Computed values

With DFT (PBEsol), we obtain for tetragonal InPO₄ (indium phosphate) (space group I-4) a ρ_calc of 3.333 g/cm^3, an avg. NN distance rNN of 1.628 Å, a unit-cell parameter a of 5.220 Å, a c of 7.673 Å and a shortest In nearest-neighbor distance of 2.035 Å. Experiment gives InPO4 (orthorhombic, Cmcm) a density of 4.9 g/cm³ (298 K). Calculations on orthorhombic SrAlAuS₃ (space group Cmcm) with hybrid DFT (HSE06) yield a ρ_calc of 5.120 g/cm^3, an avg. NN distance rNN of 2.467 Å, a unit-cell parameter a of 3.747 Å, a unit cell dimension b of 14.14 Å, a c of 9.983 Å and an average Al-site bond length (6 nearest neighbors) of 2.510 Å.